Simulation summary

HSE gives a nearest-neighbor La_Al–Y_Al pair in alpha-Al₂O₃ (R3̄c) (charge -1, spin 1/2, about C1 symmetry, nucleus: O with 3 Al at 1.80 to 2.00 Å and 1 La at 2.43 Å, 3.09 Å from the atom with the most spin) a ¹⁷O isotropic hyperfine coupling constant of -58.3 MHz, a ¹⁷O anisotropic HFCC A_aniso (A∥ = A_iso + 2A_aniso) of -3.59 MHz, a ¹⁷O quadrupole coupling constant of 3.70 MHz, a η_EFG of 0.57, a Voronoi atomic spin population ρ of 0.063 electrons and an integrated s spin density inside the atomic PAW sphere of 0.006 electrons. PBEsol on HSE06 geometries gives a nearest-neighbor Mg_Hf–Hᵢ pair in ferroelectric orthorhombic HfO₂ (charge 0, spin 1/2, about C1 symmetry, nucleus: O with 3 Hf at 2.05 to 2.15 Å, 2.76 Å from the atom with the most spin) (remark: this charge is never the stable one; the electron may be partly the host's own) a ¹⁷O isotropic hyperfine coupling constant of -4.05 MHz, a ¹⁷O anisotropic HFCC A_aniso (A∥ = A_iso + 2A_aniso) of -4.95 MHz, a ¹⁷O quadrupole coupling constant of 2.00 MHz and a Voronoi atomic spin population ρ of 0.029 electrons. PBEsol on HSE06 geometries predicts that Sc_Zr in m-ZrO₂ (charge +1, spin 1, about C1 symmetry, nucleus: O with 1 Sc at 2.16 Å and 2 Zr at 2.19 to 2.26 Å, with the most spin) (remark: a lower, rearranged state exists) has a ¹⁷O isotropic hyperfine coupling constant of -10.4 MHz, a ¹⁷O anisotropic HFCC A_aniso (A∥ = A_iso + 2A_aniso) of -41.3 MHz, a ¹⁷O quadrupole coupling constant of -9.23 MHz and a Voronoi atomic spin population ρ of 0.566 electrons.